When RbBrCl4 (C2/m) is calculated with r2SCAN+rVV10, the formation energy is -0.90 eV atom⁻¹. We ran r2SCAN on AgGaGeSe4 (I-4) (remark: without LO-TO splitting) and found that its highest phonon wavenumber at q = 0 (without LO–TO splitting) is 277 cm⁻¹. When ordered Ge0.875Si0.125AsSe (Fdd2) is calculated with r2SCAN+rVV10, the formation energy is -0.20 eV atom⁻¹. We ran PBE on BaAu2GeSe4 (I222) and found that its atomic volume is 29.2 Å3/atom. When RaOs4Sb12 (Im-3) is calculated with r2SCAN, the D_calc is 9.72 g/cm³, the energy above the lowest-energy combination of other phases is -19 meV/atom, the cohesion energy is 4.00 eV atom⁻¹ and the density of states at the Fermi level is 0.70 per eV per atom. When MoSI (F-43m) is calculated with HSE06, the computed direct band gap is 1.89 eV. We ran r2SCAN on Ta2Mn3OsC (P4/mmm) and found that its D_calc is 13.08 g/cm³, its energy above the lowest-energy combination of other phases is 527 meV/atom, its cohesion energy is 5.72 eV atom⁻¹ and its density of states at the Fermi level is 0.46 per eV per atom. We ran HSE06 on strontiofluorite (SrF2) and found that its formation energy is -4.08 eV atom⁻¹. As measured, it has a formation enthalpy of -1214.6 kJ/mol, or -4.1962 eV/atom (298 K).